Computed values

Formula & Space group & Functional & Result \\
\hline
CsRbEu2Sb2 & P4mm, tetragonal & r2SCAN+rVV10 & nearest neighbours (Eu–Sb) 3.25 Å; nearest neighbours (Rb–Sb) 3.75 Å; nearest neighbours (Cs–Sb) 3.78 Å \\
CoMnV4O12 & P1, triclinic & r2SCAN+U & nearest neighbours (V–O) 1.64 Å; nearest neighbours (Co–O) 2.04 Å; nearest neighbours (Mn–O) 2.08 Å \\
Zr3VPt12 & P4/mmm & r2SCAN meta-GGA & nearest neighbours (Pt–Pt) 2.78 Å; nearest neighbours (V–Pt) 2.78 Å; nearest neighbours (Zr–Pt) 2.82 Å \\
BaAg2Cl6 & Immm, orthorhombic & r2SCAN+rVV10 & nearest neighbours (Ag–Cl) 2.38 Å; nearest neighbours (Ba–Cl) 3.08 Å \\
cubic BaF2 & - & r2SCAN meta-GGA & nearest neighbours (Ba–F) 2.68 Å \\
spinel MgIn2O4 & Fd-3m & r2SCAN meta-GGA & nearest neighbours (Mg–O) 2.03 Å; nearest neighbours (In–O) 2.18 Å \\
ZrTeS & C2/m, monoclinic & r2SCAN+rVV10 & nearest neighbours (Zr–S) 2.55 Å; nearest neighbours (Zr–Te) 2.92 Å \\
LiBeB14 & Imma & r2SCAN meta-GGA & nearest neighbours (B–B) 1.68 Å; nearest neighbours (Be–B) 1.96 Å; nearest neighbours (Li–B) 2.42 Å \\
CrTi2Te4 & C2/m & r2SCAN meta-GGA & nearest neighbours (Ti–Te) 2.75 Å; nearest neighbours (Cr–Te) 2.83 Å \\
Na3Tl4AgI8 & R-3m, rhombohedral & r2SCAN+rVV10 & nearest neighbours (Ag–I) 3.11 Å; nearest neighbours (Na–I) 3.19 Å; nearest neighbours (Tl–I) 3.45 Å \\
C8H4N4S2 & P2_1/c, monoclinic & r2SCAN+rVV10 & nearest neighbours (C–H) 1.08 Å; nearest neighbours (C–N) 1.32 Å; nearest neighbours (C–S) 1.76 Å \\
OsSi2 & Cmce, orthorhombic & r2SCAN meta-GGA & nearest neighbours (Os–Si) 2.45 Å \\
In3Te & P4/mmm, tetragonal & r2SCAN+rVV10 & nearest neighbours (In–Te) 3.30 Å; nearest neighbours (In–In) 3.34 Å \\
C12H12Br6N6Re & P-1, triclinic & r2SCAN+rVV10 & nearest neighbours (N–H) 1.02 Å; nearest neighbours (C–H) 1.08 Å; nearest neighbours (N–N) 1.31 Å; nearest neighbours (C–N) 1.36 Å; nearest neighbours (H–Br) 2.48 Å; nearest neighbours (Re–Br) 2.51 Å \\
La3Y2In & P-1, triclinic & r2SCAN meta-GGA & nearest neighbours (La–La) 3.03 Å; nearest neighbours (Y–Y) 3.29 Å; nearest neighbours (Y–In) 3.30 Å; nearest neighbours (La–In) 3.43 Å \\
Ba2PaSb3 & C2/m, monoclinic & r2SCAN+rVV10 & nearest neighbours (Pa–Sb) 3.09 Å; nearest neighbours (Ba–Sb) 3.36 Å \\
YMg6Ti & P4/mmm, tetragonal & r2SCAN meta-GGA & nearest neighbours (Mg–Ti) 3.09 Å; nearest neighbours (Mg–Mg) 3.10 Å; nearest neighbours (Y–Mg) 3.24 Å \\
Ca2Ru2Rh3B4 & Fmmm & r2SCAN meta-GGA & nearest neighbours (Ru–B) 2.08 Å; nearest neighbours (Rh–B) 2.19 Å; nearest neighbours (Ca–B) 3.00 Å \\
Sr3MgPtO6 & R-3c, rhombohedral & r2SCAN meta-GGA & nearest neighbours (Pt–O) 2.03 Å; nearest neighbours (Mg–O) 2.16 Å; nearest neighbours (Sr–O) 2.47 Å \\
NiIn2 & Fddd, orthorhombic & r2SCAN meta-GGA & nearest neighbours (Ni–In) 2.65 Å \\
Sr2GaOsO6 & Fm-3m, cubic & r2SCAN meta-GGA & nearest neighbours (Os–O) 1.95 Å; nearest neighbours (Ga–O) 1.96 Å; nearest neighbours (Sr–O) 2.77 Å \\
PdGe4 & P4/nbm, tetragonal & r2SCAN+rVV10 & nearest neighbours (Ge–Ge) 2.58 Å; nearest neighbours (Pd–Ge) 2.60 Å \\
Zr3Ni8Ga & R3m, rhombohedral & r2SCAN meta-GGA & nearest neighbours (Ni–Ni) 2.39 Å; nearest neighbours (Ni–Ga) 2.66 Å; nearest neighbours (Zr–Ni) 2.72 Å \\
Li2CdZnP2 & R3m & r2SCAN meta-GGA & nearest neighbours (Zn–P) 2.45 Å; nearest neighbours (Li–P) 2.47 Å; nearest neighbours (Cd–P) 2.60 Å \\